Simulation summary

r²SCAN+rVV10 gives Y4RhTeSe2 (P2/m) a C44 of 52.4 GPa, a C55 of 37.8 GPa, a C66 of 40.3 GPa, a C15 of -11.2 GPa, a C25 of 17.8 GPa and a C35 of -2.9 GPa.